First-principles data

YNbO4 (space group P2/c); DFT (PBEsol); lattice constant a 5.091 Å; lattice constant b 5.396 Å; lattice constant c 5.284 Å; density 5.657 g/cm³; mean distance to the nearest neighbour 1.967 Å; β of the conventional cell 96.13 ° [experimental value: YNbO4 (β-fergusonite, C2/c): density 5.57 g/cm³ (calculated from cell)]